r2SCAN meta-GGA predicts that the (100) orthorhombic HInO₂ surface (Pmn2₁, no. 31) (5.0-Å-thick slab) has an electron affinity (EA) of 4.36 eV.
GGA-PBE gives a sheet of W2MoS5Se (Cm) (1 layer) (remark: doubtful) an electron affinity (EA) of 4.04 eV.
r2SCAN meta-GGA gives a free-standing 2D crystal of W₃Se₅S (remark: doubtful) an electron affinity (EA) of 3.44 eV.
HSE06@PBE predicts that the (010) orthorhombic HfSiO₄ surface (Cmmm, no. 65) (6.6-Å-thick slab) has an electron affinity (EA) of 4.62 eV.
HSE06@PBE predicts that a sheet of WMo2S3Se3 (Cm) (1 layer) (remark: doubtful) has an electron affinity (EA) of 3.29 eV.
HSE06 hybrid DFT gives the (100) tetragonal HfThSi₂O₈ surface (I4̄m2, no. 119) (6.9-Å-thick slab) an electron affinity (EA) of 2.48 eV.
GGA-PBEsol gives the (101̄0) rhombohedral AgLiCl₂ surface (R3̄m, no. 166) (6.5-Å-thick slab) an electron affinity (EA) of 4.63 eV.
GGA-PBE gives the (100) tetragonal Ga₄AlP₅ surface (I4̄m2, no. 119) (3.9-Å-thick slab) an electron affinity (EA) of 3.73 eV.